Simulation summary

compound & space group & system & functional & remark & computed electronic band gap [eV] & measured \\
\hline
Cu3Si & Pm-3m & on the lattice of Cu3Ge & DFT (r2SCAN) & - & 0.00 & - \\
CdAl & P$\bar{3}$m1, trigonal & (4+4) SL & hybrid DFT (HSE06) & - & 0.00 & - \\
CuAl$_2$ (copper dialuminide) & Cmmm, orthorhombic & - & HSE12s & - & 0.00 & CuAl2 (CuAl2 type, I4/mcm): band gap 0 eV (a metal, no gap) \\
LuSr$_2$PO$_6$ & Fm$\bar{3}$m, cubic & initialized in the R$\bar{3}$ phase & DFT (LDA) & - & 4.95 & - \\
Al$_3$Ag$_4$ & Immm, orthorhombic & ε$_{biax}$ = -1% in the (001) plane & hybrid DFT (HSE06) & - & 0.00 & - \\
Nb2O5 & C2/m & - & DFT (LDA) & doubtful: a label or description may not fit the structure that was computed & 2.57 & Nb2O5 (orthorhombic, Pbam): band gap 3.5 eV \\
Nb2VC3 & P4/mmm & - & PBEsol+DMFT & - & 0.00 & - \\
PdAu$_3$ & P6$_3$/mmc, hexagonal & fixed Au$_3$Cu cell & vdW-DF3-opt1 & - & 0.00 & - \\